Calculations on Hf2IrAgSn2 (space group R3m, rhombohedral) (-0.8% uniaxial strain along [1-100]) with PET-OMat-S+D3(BJ) (machine-learned potential) yield a volume of 21.4 Å³/atom. With GFN1-xTB (tight binding), we obtain for ordered Zr0.2Ti0.8N (space group I4/m, tetragonal) (-2.4% uniaxial strain along [100]) a volume of 9.2 Å³/atom. Calculations on NaPt4Sb2 (space group R-3m, rhombohedral) with SevenNet-0 (machine-learned potential) yield a volume of 20.8 Å³/atom. With DFT (LDA), we obtain for Ni3Sn4 (space group C2/m, monoclinic) (+1% uniaxial strain along [010], other dimensions held) a density of states within about 0.2 eV of the Fermi level of 0.465 states/eV per atom. Calculations on Ba2TiPbO6 (space group P4/mmm, tetragonal) (at 10 GPa) with DFT-PBE yield a volume of 13.7 Å³/atom. Calculations on Hf3V2CN4 (space group R-3m, rhombohedral) with DFT (LDA) yield a density of states within about 0.2 eV of the Fermi level of 0.460 states/eV per atom. With GW (G0W0 from PBE), we obtain for YOCl (space group P4/nmm, tetragonal) a computed smallest direct gap of 6.507 eV. Calculations on CdS (space group P-6m2, hexagonal) with PBE+D3(BJ) yield a density of 5.818 g/cm³, a mean distance to the nearest neighbour of 2.750 Å, a lattice constant a of 3.733 Å, a lattice constant c of 3.417 Å and a shortest distance from Cd to another atom of 2.750 Å. In the lab, CdS (hexagonal, P63mc) shows a density of 4.83 g/cm³ (293 K).